Simulation summary

GW (G0W0 from HSE06) predicts that GaAl2P3 (space group Cc) has a calculated band gap of 2.74 eV.
r²SCAN gives FeCoBe2 (space group P4/mmm) a calculated band gap of 0.00 eV.